{"compound": "triclinic C20H32Cl9In3P4", "space_group": "P1", "method": "r²SCAN+rVV10", "effective mass of holes at 5° to the b-axis [m_0]": 1.9, "hole effective mass at 14° from the normal to the ab plane [m_0]": 8.0, "effective hole mass along a direction 13° from the a axis [m_0]": 18}
{"compound": "Nb6NiCu", "space_group": "I4/mmm", "method": "r²SCAN", "E_f [eV per atom]": 0.0}
{"compound": "Y4AgTe2Se", "space_group": "P2/m", "method": "r²SCAN+rVV10", "E_f [eV per atom]": -1.4}
{"compound": "orthorhombic MnAg2GeTe4", "space_group": "Pmn2_1", "method": "r²SCAN+rVV10", "electric field gradient Vzz at Ag [×10²¹ V/m²]": -3.37, "ηQ(Ag)": 0.52, "electric field gradient Vzz at Mn [×10²¹ V/m²]": 1.24, "ηQ(Mn)": 0.23, "magnitude of CQ(Mn) [MHz]": 9.92, "highest ν_NQR(Mn) [MHz]": 2.95}
{"compound": "orthorhombic ZnAgSr2", "space_group": "Amm2", "method": "r²SCAN", "unscreened free-carrier plasma energy ħω_p [eV]": 3.93, "unscreened plasma energy (minimum over polarisation directions) [eV]": 3.14, "lowest plasmon energy ħω_pl [eV]": 4.27, "photon-energy span of the clear window above the plasmon [eV]": 0.00, "localised surface plasmon Q factor (−ε1/ε2) for 633 nm light": 1.0, "solar absorptance αs (opaque) [%]": 29}
{"compound": "Ca2Pd6P", "space_group": "R-3m", "method": "r²SCAN", "Pd 4d orbital occupancy per atom": 9.4, "barycentre of the filled part of the Pd 4d band referenced to the Fermi energy [eV]": -3.11, "P 3p orbital occupancy per atom": 3.6, "barycentre of the filled part of the P 3p band referenced to the Fermi energy [eV]": -5.16}
{"compound": "trigonal Nb3SBr3Cl4", "space_group": "P3m1", "method": "r²SCAN+rVV10", "effective mass of electrons [m_0]": 3.20}
{"compound": "tetragonal CuNiFe2N", "space_group": "P4/mmm", "method": "r²SCAN", "mean net atomic charge of Fe from Bader analysis [e]": 0.71, "mean net atomic charge of Ni from Bader analysis [e]": 0.25, "mean net atomic charge of Cu from Bader analysis [e]": -0.21, "mean net atomic charge of N from Bader analysis [e]": -1.46}
{"compound": "monoclinic CrAg3I2F6", "space_group": "C2/m", "method": "r²SCAN+U", "E_f [eV per atom]": -1.6}
{"compound": "Mg2ICl3", "space_group": "P-3m1", "method": "r²SCAN+rVV10 shifted to the HSE06 gap", "real part of the refractive index at 589 nm with the electric field perpendicular to c": 1.83, "index of refraction along c at a wavelength of 589 nm": 1.82}
{"compound": "tetragonal Bi2YbO4I", "space_group": "P4/mmm", "method": "r²SCAN", "magnitude of CQ(O) [MHz]": 3.63, "highest ν_NQR(O) [MHz]": 0.997, "electric field gradient Vzz at I [×10²¹ V/m²]": 15.6, "ηQ(I)": 0.00, "magnitude of CQ(I) [MHz]": 260, "highest ν_NQR(I) [MHz]": 78.0}
{"compound": "tetragonal GaIn8Mg2", "space_group": "P4/mmm", "method": "r²SCAN", "C11 [GPa]": 53.7, "C12 [GPa]": 40.8, "C13 [GPa]": 37.7, "C33 [GPa]": 60.8, "C44 [GPa]": 3.4, "C66 [GPa]": 10.7}